Relaxed structures from a DFT study of Cl on C's site at the Si core of the basal 30° Shockley partial in SiC (P63mc)

They can include metastable forms and reference structures, such as a clean host or a free molecule. Learned potentials proposed many of the starting structures, and made any amorphous part.

The defect in the perfect supercell (C447ClSi448, net moment 1 μB), relaxed in r2SCAN:
896
Lattice="18.6574 -20.1532 -1.5388 18.6574 20.1532 1.5388 0 0 12.3107" pbc="T T T"
Si 17.762 -17.616 -0.003
C 17.764 -15.728 0.004
Si 15.986 -15.106 -0.001
Si 21.324 -15.106 -0.002
C 15.99 -13.219 0
C 21.325 -13.222 0.001
Si 14.213 -12.592 -0.001
Si 19.544 -12.593 -0.003
Si 24.879 -12.591 0.001
C 14.214 -10.698 0
C 19.546 -10.699 -0.001
C 24.878 -10.699 0
Si 10.661 -10.078 0
Si 15.992 -10.075 -0.001
Si 21.323 -10.075 0
Si 26.654 -10.076 0
C 10.662 -8.188 0.001
C 15.992 -8.187 0
C 21.323 -8.187 0
C 26.653 -8.188 0
Si 7.109 -7.562 0.001
Si 12.439 -7.557 0
Si 17.769 -7.556 0
Si 23.1 -7.556 0
Si 28.43 -7.557 0
C 7.112 -5.666 0.001
C 12.44 -5.663 0.001
C 17.77 -5.662 0
C 23.099 -5.662 0
C 28.429 -5.663 0
Si 5.334 -5.049 0.003
Si 10.664 -5.04 0.001
Si 15.993 -5.039 0
Si 21.323 -5.039 0
Si 26.653 -5.039 0
Si 31.983 -5.038 -0.002
C 5.341 -3.154 0.001
C 10.665 -3.151 0.001
C 15.994 -3.151 0.001
C 21.323 -3.151 0
C 26.652 -3.151 -0.001
C 31.983 -3.149 -0.001
Si 3.568 -2.533 -0.001
Si 8.891 -2.521 0.002
Si 14.218 -2.52 0.001
Si 19.547 -2.52 0
Si 24.876 -2.52 0
Si 30.207 -2.518 -0.001
C 3.582 -0.622 -0.007
C 8.892 -0.625 0.001
C 14.218 -0.625 0.001
C 19.546 -0.626 0
C 24.874 -0.625 0
C 30.204 -0.624 -0.001
C 35.479 -0.65 0.017
Si 10.669 -0.001 0.001
Si 15.995 -0.002 0.001
Si 21.323 -0.002 0
Si 26.651 -0.001 -0.001
C 15.1 -15.733 1.538
C 20.434 -15.736 1.538
Si 18.653 -15.105 1.537
C 13.325 -13.224 1.538
C 18.658 -13.221 1.539
C 23.991 -13.221 1.541
Si 16.879 -12.59 1.538
Si 22.213 -12.591 1.54
C 11.549 -10.7 1.539
C 16.881 -10.697 1.539
C 22.212 -10.698 1.539
Si 13.326 -10.075 1.538
Si 18.658 -10.074 1.538
Si 23.989 -10.075 1.539
C 7.997 -8.19 1.54
C 13.327 -8.187 1.539
C 18.658 -8.186 1.539
C 23.988 -8.187 1.539
C 29.318 -8.189 1.539
Si 9.774 -7.559 1.54
Si 15.104 -7.556 1.539
Si 20.435 -7.556 1.539
Si 25.765 -7.557 1.539
C 9.776 -5.664 1.54
C 15.105 -5.662 1.539
C 20.435 -5.662 1.539
C 25.764 -5.663 1.538
C 31.094 -5.664 1.538
Si 8 -5.043 1.54
Si 13.329 -5.039 1.54
Si 18.658 -5.039 1.539
Si 23.988 -5.039 1.538
Si 29.318 -5.039 1.538
C 8.002 -3.152 1.541
C 13.329 -3.151 1.54
C 18.658 -3.15 1.539
C 23.987 -3.151 1.538
C 29.317 -3.151 1.538
Si 6.228 -2.525 1.542
Si 11.554 -2.52 1.54
Si 16.882 -2.52 1.539
Si 22.211 -2.52 1.539
Si 27.54 -2.519 1.538
Si 32.869 -2.519 1.538
Cl 0.892 -0.617 1.539
C 6.234 -0.624 1.544
C 11.554 -0.625 1.541
C 16.882 -0.626 1.54
C 22.21 -0.626 1.539
C 27.538 -0.625 1.538
C 32.866 -0.623 1.541
Si 8.014 0.001 1.542
Si 13.331 -0.002 1.54
Si 18.659 -0.002 1.539
Si 23.987 -0.002 1.538
Si 29.315 0 1.536
Si 34.635 0.011 1.53
Si 2.974 0.111 1.548
C 2.693 1.916 1.546
C 8.005 1.89 1.541
C 13.33 1.887 1.54
C 18.658 1.886 1.539
C 23.986 1.886 1.538
C 29.312 1.888 1.538
C 34.646 1.896 1.535
Si 4.483 2.55 1.543
Si 9.782 2.521 1.541
Si 15.107 2.517 1.54
Si 20.435 2.516 1.539
Si 25.763 2.518 1.538
Si 31.089 2.519 1.536
C 4.452 4.429 1.541
C 9.777 4.415 1.54
C 15.105 4.411 1.539
C 20.434 4.41 1.539
C 25.764 4.412 1.538
C 31.092 4.416 1.538
Si 8.002 5.042 1.54
Si 13.329 5.036 1.54
Si 18.658 5.034 1.539
Si 23.988 5.035 1.538
Si 29.316 5.038 1.538
C 7.998 6.929 1.54
C 13.327 6.923 1.539
C 18.657 6.921 1.539
C 23.988 6.923 1.539
C 29.317 6.927 1.538
Si 11.551 7.557 1.54
Si 16.881 7.552 1.539
Si 22.211 7.552 1.539
Si 27.541 7.556 1.539
C 16.88 9.445 1.539
C 22.212 9.445 1.539
C 11.549 9.45 1.539
C 27.541 9.451 1.539
Si 13.326 10.073 1.539
Si 18.657 10.067 1.539
Si 23.989 10.069 1.539
C 13.325 11.961 1.539
C 18.657 11.953 1.538
C 23.991 11.957 1.538
Si 15.102 12.59 1.539
Si 20.437 12.576 1.534
C 15.1 14.485 1.538
C 20.444 14.462 1.524
Si 18.658 15.077 1.544
C 18.629 16.981 1.494
Si 16.867 17.631 1.536
C 18.649 -18.236 1.558
Si 20.441 -17.62 1.553
Si 17.748 -17.603 3.105
C 17.764 -15.722 3.081
Si 15.982 -15.105 3.078
Si 21.323 -15.109 3.081
C 15.99 -13.219 3.077
C 21.324 -13.223 3.078
Si 14.212 -12.591 3.077
Si 19.546 -12.589 3.077
Si 24.879 -12.592 3.08
C 14.214 -10.697 3.077
C 19.547 -10.696 3.077
C 24.878 -10.699 3.078
Si 10.661 -10.077 3.078
Si 15.992 -10.074 3.077
Si 21.323 -10.074 3.078
Si 26.654 -10.076 3.078
C 10.662 -8.188 3.078
C 15.992 -8.186 3.078
C 21.323 -8.186 3.078
C 26.653 -8.188 3.078
Si 7.109 -7.561 3.079
Si 12.439 -7.557 3.078
Si 17.769 -7.556 3.077
Si 23.1 -7.556 3.078
Si 28.43 -7.557 3.078
C 7.111 -5.665 3.08
C 12.44 -5.662 3.079
C 17.77 -5.662 3.078
C 23.1 -5.662 3.077
C 28.429 -5.663 3.077
Si 5.333 -5.048 3.078
Si 10.664 -5.04 3.079
Si 15.993 -5.039 3.078
Si 21.323 -5.039 3.078
Si 26.653 -5.039 3.077
Si 31.981 -5.042 3.078
C 5.341 -3.153 3.083
C 10.666 -3.151 3.079
C 15.994 -3.151 3.078
C 21.323 -3.151 3.077
C 26.651 -3.151 3.077
C 31.98 -3.152 3.077
Si 3.57 -2.531 3.085
Si 8.891 -2.521 3.081
Si 14.218 -2.52 3.079
Si 19.547 -2.52 3.078
Si 24.875 -2.52 3.077
Si 30.203 -2.52 3.077
C 3.588 -0.622 3.105
C 8.893 -0.625 3.082
C 14.218 -0.625 3.079
C 19.546 -0.626 3.078
C 24.874 -0.625 3.077
C 30.2 -0.625 3.077
C 35.514 -0.622 3.089
Si 5.381 0.006 3.099
Si 10.67 -0.001 3.08
Si 15.995 -0.002 3.078
Si 21.323 -0.002 3.078
Si 26.65 -0.001 3.076
Si 31.974 0.002 3.074
C 5.348 1.895 3.085
C 10.668 1.888 3.08
C 15.994 1.886 3.078
C 21.322 1.886 3.078
C 26.649 1.887 3.077
C 31.978 1.89 3.076
Si 7.126 2.526 3.084
Si 12.444 2.518 3.079
Si 17.771 2.517 3.078
Si 23.099 2.517 3.077
Si 28.425 2.519 3.076
Si 33.752 2.527 3.075
C 7.114 4.418 3.08
C 12.441 4.412 3.079
C 17.77 4.41 3.078
C 23.099 4.411 3.077
C 28.427 4.414 3.076
Si 5.338 5.048 3.083
Si 10.666 5.038 3.079
Si 15.994 5.034 3.078
Si 21.323 5.034 3.078
Si 26.651 5.036 3.077
Si 31.979 5.041 3.076
C 10.663 6.926 3.079
C 15.992 6.922 3.078
C 21.323 6.921 3.078
C 26.652 6.925 3.078
Si 8.887 7.559 3.079
Si 14.215 7.553 3.078
Si 19.546 7.551 3.078
Si 24.876 7.554 3.078
Si 30.205 7.558 3.077
C 14.213 9.446 3.078
C 19.546 9.444 3.078
C 24.877 9.449 3.079
C 8.885 9.453 3.078
Si 10.662 10.076 3.078
Si 15.989 10.066 3.078
Si 21.324 10.067 3.079
Si 26.653 10.073 3.078
C 15.986 11.951 3.078
C 21.325 11.954 3.079
Si 12.438 12.594 3.078
Si 17.762 12.576 3.079
Si 23.105 12.584 3.079
C 17.749 14.462 3.079
C 23.108 14.473 3.079
Si 15.985 15.1 3.08
Si 21.315 15.075 3.079
C 15.991 16.994 3.082
Si 19.545 17.028 3.079
C 21.381 16.983 3.082
Si 37.163 0.113 3.349
C 18.652 -18.256 4.616
Si 20.431 -17.625 4.629
C 15.097 -15.731 4.614
C 20.433 -15.733 4.618
Si 18.654 -15.101 4.621
C 13.324 -13.223 4.616
C 18.658 -13.217 4.616
C 23.99 -13.224 4.617
Si 16.879 -12.588 4.616
Si 22.213 -12.591 4.617
C 11.549 -10.699 4.617
C 16.881 -10.695 4.616
C 22.212 -10.698 4.616
Si 13.326 -10.075 4.616
Si 18.658 -10.073 4.616
Si 23.989 -10.075 4.617
C 7.997 -8.19 4.618
C 13.327 -8.187 4.617
C 18.658 -8.186 4.616
C 23.988 -8.187 4.617
C 29.318 -8.19 4.617
Si 9.774 -7.559 4.617
Si 15.104 -7.556 4.617
Si 20.435 -7.555 4.617
Si 25.765 -7.557 4.617
C 9.776 -5.663 4.618
C 15.105 -5.662 4.617
C 20.435 -5.662 4.616
C 25.764 -5.663 4.616
C 31.092 -5.665 4.616
Si 8 -5.042 4.619
Si 13.329 -5.039 4.617
Si 18.658 -5.039 4.617
Si 23.988 -5.039 4.616
Si 29.316 -5.04 4.616
C 8.003 -3.152 4.62
C 13.33 -3.151 4.618
C 18.658 -3.15 4.617
C 23.987 -3.151 4.616
C 29.315 -3.151 4.615
Si 6.229 -2.525 4.624
Si 11.554 -2.52 4.618
Si 16.882 -2.52 4.617
Si 22.211 -2.52 4.616
Si 27.539 -2.52 4.615
Si 32.863 -2.524 4.618
C 0.896 -0.622 4.65
C 6.238 -0.627 4.632
C 11.555 -0.625 4.619
C 16.882 -0.626 4.617
C 22.21 -0.626 4.616
C 27.536 -0.625 4.615
C 32.856 -0.626 4.618
Si 2.676 0.016 4.639
Si 8.014 0 4.625
Si 13.332 -0.002 4.618
Si 18.659 -0.002 4.617
Si 23.986 -0.002 4.616
Si 29.311 0 4.614
Si 34.615 0.009 4.641
C 2.671 1.896 4.623
C 8.007 1.889 4.621
C 13.33 1.887 4.618
C 18.658 1.886 4.617
C 23.985 1.886 4.616
C 29.313 1.889 4.614
C 34.638 1.897 4.619
Si 4.453 2.527 4.624
Si 9.783 2.52 4.62
Si 15.107 2.517 4.617
Si 20.435 2.516 4.617
Si 25.762 2.518 4.615
Si 31.089 2.521 4.614
C 4.445 4.418 4.618
C 9.777 4.414 4.618
C 15.105 4.411 4.617
C 20.434 4.41 4.617
C 25.763 4.412 4.616
C 31.091 4.416 4.615
Si 8.002 5.041 4.62
Si 13.329 5.036 4.618
Si 18.658 5.033 4.617
Si 23.987 5.035 4.616
Si 29.315 5.038 4.615
C 7.998 6.928 4.618
C 13.327 6.923 4.618
C 18.657 6.921 4.617
C 23.988 6.923 4.617
C 29.317 6.927 4.616
Si 11.551 7.557 4.618
Si 16.881 7.552 4.617
Si 22.211 7.552 4.617
Si 27.54 7.557 4.616
C 16.88 9.445 4.617
C 22.212 9.445 4.618
C 11.549 9.45 4.617
C 27.541 9.452 4.617
Si 13.326 10.073 4.617
Si 18.657 10.067 4.618
Si 23.989 10.07 4.618
C 13.324 11.96 4.617
C 18.657 11.954 4.619
C 23.991 11.958 4.62
Si 15.102 12.588 4.618
Si 20.438 12.576 4.624
C 15.098 14.482 4.62
C 20.444 14.463 4.636
Si 18.66 15.074 4.612
Si 16.868 17.621 4.625
Si 18.647 -20.145 4.664
C 18.629 16.982 4.668
Si 17.765 -17.612 6.15
C 17.76 -15.721 6.149
Si 15.985 -15.102 6.152
Si 21.324 -15.108 6.158
C 15.989 -13.216 6.153
C 21.324 -13.221 6.155
Si 14.212 -12.59 6.155
Si 19.546 -12.589 6.156
Si 24.878 -12.593 6.156
C 14.214 -10.696 6.155
C 19.547 -10.696 6.155
C 24.877 -10.699 6.156
Si 10.661 -10.077 6.156
Si 15.992 -10.074 6.155
Si 21.323 -10.074 6.155
Si 26.654 -10.076 6.156
C 10.662 -8.188 6.156
C 15.992 -8.186 6.155
C 21.323 -8.186 6.155
C 26.653 -8.188 6.155
Si 7.109 -7.56 6.157
Si 12.439 -7.557 6.156
Si 17.769 -7.556 6.155
Si 23.1 -7.556 6.155
Si 28.43 -7.558 6.155
C 7.11 -5.664 6.157
C 12.44 -5.662 6.156
C 17.77 -5.662 6.155
C 23.1 -5.662 6.155
C 28.428 -5.664 6.155
Si 5.333 -5.042 6.158
Si 10.665 -5.04 6.157
Si 15.994 -5.039 6.156
Si 21.323 -5.039 6.155
Si 26.652 -5.039 6.155
Si 31.981 -5.042 6.155
C 5.333 -3.15 6.159
C 10.666 -3.151 6.157
C 15.994 -3.151 6.156
C 21.323 -3.15 6.155
C 26.651 -3.151 6.154
C 31.977 -3.153 6.155
Si 3.555 -2.519 6.163
Si 8.891 -2.521 6.159
Si 14.218 -2.52 6.156
Si 19.547 -2.52 6.155
Si 24.875 -2.52 6.155
Si 30.201 -2.52 6.155
C 3.558 -0.622 6.163
C 8.894 -0.625 6.161
C 14.219 -0.625 6.157
C 19.546 -0.626 6.156
C 24.873 -0.626 6.154
C 30.196 -0.625 6.153
C 35.53 -0.624 6.154
Si 5.337 0.002 6.165
Si 10.67 -0.001 6.159
Si 15.995 -0.002 6.156
Si 21.323 -0.002 6.155
Si 26.649 -0.001 6.154
Si 31.968 0.002 6.158
C 5.339 1.89 6.158
C 10.668 1.887 6.158
C 15.994 1.886 6.156
C 21.322 1.886 6.155
C 26.648 1.887 6.153
C 31.974 1.891 6.153
Si 7.116 2.521 6.158
Si 12.444 2.518 6.157
Si 17.771 2.517 6.156
Si 23.099 2.517 6.155
Si 28.424 2.519 6.153
Si 33.747 2.528 6.16
C 7.111 4.415 6.157
C 12.441 4.412 6.157
C 17.77 4.41 6.156
C 23.099 4.411 6.155
C 28.426 4.414 6.154
Si 5.334 5.042 6.159
Si 10.665 5.038 6.157
Si 15.994 5.035 6.156
Si 21.323 5.034 6.156
Si 26.651 5.037 6.154
Si 31.977 5.042 6.154
C 10.663 6.926 6.157
C 15.992 6.922 6.156
C 21.323 6.921 6.156
C 26.652 6.925 6.155
Si 8.887 7.559 6.157
Si 14.216 7.554 6.156
Si 19.546 7.551 6.156
Si 24.876 7.554 6.156
Si 30.205 7.559 6.155
C 14.214 9.447 6.156
C 19.547 9.445 6.157
C 24.877 9.449 6.157
C 8.885 9.452 6.156
Si 10.662 10.076 6.156
Si 15.991 10.069 6.156
Si 21.324 10.066 6.159
Si 26.653 10.074 6.156
C 15.99 11.955 6.156
C 21.326 11.951 6.161
Si 12.437 12.594 6.156
Si 17.766 12.583 6.161
Si 23.1 12.589 6.157
C 17.764 14.472 6.163
C 23.103 14.488 6.159
Si 15.99 15.104 6.157
Si 21.325 15.103 6.161
C 15.984 16.998 6.159
C 21.322 17.007 6.157
Si 19.54 17.623 6.172
C 18.673 -18.224 7.65
Si 20.431 -17.618 7.683
C 15.095 -15.725 7.685
C 20.437 -15.726 7.696
Si 18.649 -15.112 7.697
C 13.323 -13.221 7.693
C 18.658 -13.22 7.692
C 23.99 -13.224 7.694
Si 16.879 -12.591 7.694
Si 22.212 -12.591 7.694
C 11.549 -10.699 7.694
C 16.88 -10.696 7.694
C 22.212 -10.697 7.694
Si 13.326 -10.075 7.694
Si 18.657 -10.074 7.694
Si 23.989 -10.075 7.694
C 7.997 -8.19 7.695
C 13.327 -8.187 7.694
C 18.658 -8.186 7.694
C 23.988 -8.187 7.694
C 29.318 -8.19 7.694
Si 9.774 -7.558 7.695
Si 15.104 -7.556 7.694
Si 20.435 -7.556 7.694
Si 25.765 -7.556 7.694
C 9.775 -5.663 7.695
C 15.105 -5.662 7.695
C 20.435 -5.662 7.694
C 25.764 -5.663 7.694
C 31.093 -5.665 7.694
Si 7.999 -5.041 7.696
Si 13.329 -5.039 7.695
Si 18.658 -5.039 7.694
Si 23.988 -5.039 7.694
Si 29.317 -5.039 7.694
C 8 -3.151 7.696
C 13.33 -3.151 7.695
C 18.658 -3.151 7.694
C 23.987 -3.151 7.694
C 29.314 -3.151 7.693
Si 6.223 -2.521 7.698
Si 11.555 -2.52 7.696
Si 16.882 -2.52 7.695
Si 22.211 -2.52 7.694
Si 27.539 -2.519 7.693
Si 32.867 -2.521 7.693
C 0.882 -0.618 7.708
C 6.227 -0.625 7.698
C 11.556 -0.625 7.696
C 16.882 -0.626 7.695
C 22.21 -0.626 7.694
C 27.535 -0.625 7.692
C 32.858 -0.624 7.687
Si 2.657 0.003 7.706
Si 8.004 0 7.697
Si 13.332 -0.002 7.696
Si 18.659 -0.002 7.695
Si 23.986 -0.002 7.694
Si 29.31 0 7.693
Si 34.631 0 7.69
C 2.674 1.891 7.695
C 8.002 1.888 7.697
C 13.331 1.887 7.696
C 18.658 1.886 7.695
C 23.986 1.886 7.694
C 29.308 1.889 7.69
C 34.642 1.895 7.692
Si 4.447 2.521 7.696
Si 9.779 2.519 7.696
Si 15.107 2.517 7.695
Si 20.435 2.516 7.694
Si 25.763 2.518 7.693
Si 31.083 2.52 7.691
C 4.444 4.416 7.695
C 9.776 4.414 7.695
C 15.105 4.411 7.695
C 20.434 4.41 7.694
C 25.764 4.412 7.694
C 31.089 4.417 7.691
Si 8 5.04 7.696
Si 13.329 5.036 7.695
Si 18.658 5.034 7.695
Si 23.988 5.035 7.694
Si 29.314 5.039 7.693
C 7.998 6.927 7.695
C 13.328 6.924 7.695
C 18.657 6.921 7.695
C 23.988 6.923 7.694
C 29.316 6.928 7.694
Si 11.551 7.557 7.695
Si 16.881 7.553 7.695
Si 22.212 7.552 7.695
Si 27.54 7.557 7.694
C 16.881 9.447 7.695
C 22.213 9.445 7.697
C 11.55 9.45 7.695
C 27.542 9.452 7.694
Si 13.326 10.073 7.695
Si 18.659 10.069 7.696
Si 23.989 10.072 7.695
C 13.325 11.961 7.695
C 18.659 11.956 7.697
C 23.99 11.962 7.696
Si 15.102 12.589 7.694
Si 20.435 12.589 7.696
C 15.098 14.482 7.693
C 20.434 14.488 7.698
Si 18.654 15.106 7.696
C 18.654 17 7.702
Si 16.874 17.628 7.698
Si 17.748 -17.68 9.204
C 17.76 -15.74 9.222
Si 15.993 -15.114 9.227
Si 21.325 -15.105 9.232
C 15.989 -13.221 9.231
C 21.325 -13.219 9.233
Si 14.213 -12.593 9.232
Si 19.544 -12.592 9.232
Si 24.879 -12.592 9.232
C 14.214 -10.697 9.233
C 19.546 -10.698 9.233
C 24.877 -10.699 9.233
Si 10.661 -10.077 9.233
Si 15.992 -10.075 9.233
Si 21.323 -10.075 9.233
Si 26.654 -10.076 9.233
C 10.662 -8.188 9.233
C 15.992 -8.187 9.233
C 21.323 -8.187 9.233
C 26.653 -8.188 9.233
Si 7.109 -7.56 9.234
Si 12.439 -7.557 9.233
Si 17.769 -7.556 9.233
Si 23.1 -7.556 9.233
Si 28.43 -7.557 9.233
C 7.111 -5.664 9.234
C 12.44 -5.662 9.234
C 17.77 -5.662 9.233
C 23.1 -5.662 9.233
C 28.429 -5.663 9.233
Si 5.334 -5.043 9.235
Si 10.664 -5.04 9.234
Si 15.993 -5.039 9.233
Si 21.323 -5.039 9.233
Si 26.653 -5.039 9.233
Si 31.982 -5.039 9.233
C 5.334 -3.152 9.236
C 10.666 -3.151 9.234
C 15.994 -3.151 9.234
C 21.323 -3.151 9.233
C 26.651 -3.151 9.233
C 31.979 -3.152 9.231
Si 3.556 -2.52 9.237
Si 8.89 -2.521 9.234
Si 14.218 -2.52 9.234
Si 19.547 -2.52 9.233
Si 24.875 -2.52 9.233
Si 30.204 -2.518 9.232
C 3.563 -0.623 9.238
C 8.892 -0.625 9.234
C 14.219 -0.626 9.234
C 19.546 -0.626 9.233
C 24.874 -0.626 9.233
C 30.196 -0.624 9.228
C 35.51 -0.646 9.196
Si 5.336 0.002 9.232
Si 10.669 -0.001 9.234
Si 15.995 -0.002 9.234
Si 21.323 -0.002 9.233
Si 26.65 -0.001 9.232
Si 31.974 0.001 9.231
C 5.337 1.89 9.236
C 10.667 1.887 9.234
C 15.994 1.886 9.234
C 21.322 1.886 9.233
C 26.649 1.887 9.232
C 31.968 1.891 9.223
Si 7.113 2.521 9.235
Si 12.443 2.518 9.234
Si 17.771 2.517 9.233
Si 23.099 2.517 9.233
Si 28.426 2.519 9.232
Si 33.738 2.536 9.228
C 7.111 4.415 9.234
C 12.441 4.412 9.234
C 17.77 4.41 9.233
C 23.099 4.411 9.233
C 28.428 4.414 9.232
Si 5.334 5.041 9.233
Si 10.665 5.038 9.234
Si 15.994 5.035 9.234
Si 21.323 5.033 9.233
Si 26.652 5.036 9.232
Si 31.979 5.043 9.23
C 10.663 6.926 9.234
C 15.992 6.923 9.234
C 21.323 6.921 9.233
C 26.653 6.925 9.233
Si 8.887 7.559 9.233
Si 14.216 7.555 9.234
Si 19.547 7.552 9.233
Si 24.876 7.554 9.233
Si 30.205 7.559 9.232
C 14.215 9.449 9.234
C 19.547 9.445 9.234
C 24.877 9.449 9.233
C 8.885 9.452 9.233
Si 10.662 10.076 9.233
Si 15.992 10.071 9.234
Si 21.324 10.07 9.234
Si 26.654 10.074 9.233
C 15.991 11.959 9.233
C 21.324 11.96 9.234
Si 12.437 12.594 9.233
Si 17.769 12.589 9.234
Si 23.1 12.592 9.234
C 17.767 14.483 9.234
C 23.1 14.489 9.235
Si 15.987 15.105 9.232
Si 21.321 15.113 9.236
C 15.984 16.989 9.229
C 21.322 17.005 9.237
Si 19.54 17.64 9.242
Si 37.267 0.042 9.264
C 0.936 -0.651 10.742
Si 34.669 0.035 10.743
C 18.673 -18.191 10.799
Si 20.435 -17.616 10.769
C 15.1 -15.727 10.773
C 20.441 -15.729 10.772
Si 18.649 -15.12 10.759
C 13.324 -13.222 10.771
C 18.657 -13.226 10.77
C 23.991 -13.221 10.772
Si 16.879 -12.593 10.769
Si 22.212 -12.59 10.771
C 11.549 -10.699 10.772
C 16.881 -10.698 10.771
C 22.212 -10.697 10.772
Si 13.326 -10.076 10.771
Si 18.657 -10.075 10.771
Si 23.989 -10.075 10.772
C 7.997 -8.19 10.772
C 13.327 -8.187 10.772
C 18.658 -8.187 10.772
C 23.988 -8.187 10.772
C 29.318 -8.189 10.772
Si 9.774 -7.559 10.772
Si 15.104 -7.556 10.772
Si 20.434 -7.556 10.772
Si 25.765 -7.556 10.772
C 9.776 -5.664 10.773
C 15.105 -5.662 10.772
C 20.435 -5.662 10.772
C 25.764 -5.663 10.772
C 31.094 -5.664 10.772
Si 8 -5.042 10.773
Si 13.329 -5.039 10.773
Si 18.658 -5.039 10.772
Si 23.988 -5.039 10.772
Si 29.318 -5.039 10.771
C 8.003 -3.152 10.773
C 13.329 -3.151 10.773
C 18.658 -3.151 10.772
C 23.987 -3.151 10.772
C 29.317 -3.151 10.771
Si 6.228 -2.525 10.771
Si 11.554 -2.52 10.773
Si 16.882 -2.52 10.772
Si 22.211 -2.52 10.772
Si 27.541 -2.519 10.771
Si 32.87 -2.509 10.767
C 6.234 -0.626 10.767
C 11.555 -0.625 10.773
C 16.882 -0.626 10.773
C 22.21 -0.626 10.772
C 27.538 -0.625 10.771
C 32.864 -0.617 10.759
Si 2.666 0.01 10.764
Si 8.01 0 10.771
Si 13.331 -0.002 10.773
Si 18.659 -0.002 10.772
Si 23.987 -0.002 10.772
Si 29.316 -0.001 10.77
C 2.666 1.896 10.773
C 8.004 1.889 10.772
C 13.33 1.887 10.773
C 18.658 1.886 10.772
C 23.986 1.886 10.771
C 29.314 1.889 10.77
C 34.597 1.924 10.761
Si 4.447 2.526 10.771
Si 9.781 2.52 10.772
Si 15.107 2.517 10.773
Si 20.435 2.516 10.772
Si 25.763 2.518 10.771
Si 31.092 2.52 10.769
C 4.447 4.419 10.774
C 9.777 4.414 10.773
C 15.105 4.411 10.772
C 20.434 4.41 10.772
C 25.764 4.412 10.771
C 31.093 4.416 10.77
Si 8.001 5.041 10.771
Si 13.329 5.036 10.773
Si 18.658 5.034 10.772
Si 23.988 5.035 10.771
Si 29.317 5.038 10.771
C 7.998 6.928 10.772
C 13.327 6.924 10.772
C 18.657 6.921 10.772
C 23.988 6.923 10.772
C 29.317 6.927 10.771
Si 11.551 7.557 10.772
Si 16.881 7.553 10.772
Si 22.212 7.552 10.771
Si 27.541 7.556 10.772
C 16.881 9.447 10.772
C 22.213 9.445 10.771
C 11.55 9.451 10.772
C 27.542 9.452 10.772
Si 13.326 10.074 10.772
Si 18.658 10.069 10.772
Si 23.989 10.071 10.772
C 13.325 11.961 10.772
C 18.659 11.955 10.771
C 23.99 11.961 10.772
Si 15.102 12.591 10.772
Si 20.434 12.588 10.773
C 15.1 14.484 10.771
C 20.434 14.485 10.772
Si 18.654 15.107 10.774
C 18.654 16.996 10.773
Si 16.871 17.628 10.765
Si 36.971 0.258 11.721
Si 5.375 0.007 12.302
Si 31.985 0.001 12.3
C 5.345 1.895 12.311
C 10.667 1.888 12.312
C 15.994 1.886 12.311
C 21.322 1.886 12.311
C 26.65 1.887 12.31
C 31.974 1.89 12.312
Si 7.123 2.526 12.31
Si 12.444 2.518 12.312
Si 17.77 2.517 12.311
Si 23.099 2.517 12.31
Si 28.427 2.519 12.309
Si 33.744 2.534 12.3
C 7.114 4.418 12.312
C 12.441 4.412 12.311
C 17.77 4.41 12.311
C 23.099 4.411 12.31
C 28.428 4.414 12.31
Si 5.338 5.047 12.308
Si 10.665 5.038 12.311
Si 15.993 5.035 12.311
Si 21.323 5.034 12.311
Si 26.652 5.036 12.31
Si 31.981 5.042 12.309
C 10.663 6.926 12.311
C 15.992 6.922 12.311
C 21.323 6.922 12.311
C 26.653 6.925 12.31
Si 8.887 7.559 12.311
Si 14.216 7.554 12.311
Si 19.546 7.551 12.311
Si 24.876 7.554 12.31
Si 30.205 7.559 12.31
C 14.214 9.448 12.311
C 19.547 9.444 12.311
C 24.877 9.448 12.31
C 8.885 9.453 12.311
Si 10.662 10.076 12.311
Si 15.991 10.07 12.311
Si 21.324 10.066 12.309
Si 26.654 10.074 12.311
C 15.989 11.956 12.311
C 21.326 11.951 12.308
Si 12.438 12.595 12.311
Si 17.766 12.584 12.307
Si 23.102 12.587 12.311
C 17.763 14.47 12.306
C 23.106 14.483 12.311
Si 15.991 15.109 12.31
Si 21.328 15.099 12.309
C 15.986 16.996 12.308
C 21.328 16.994 12.317
Si 19.549 17.63 12.305
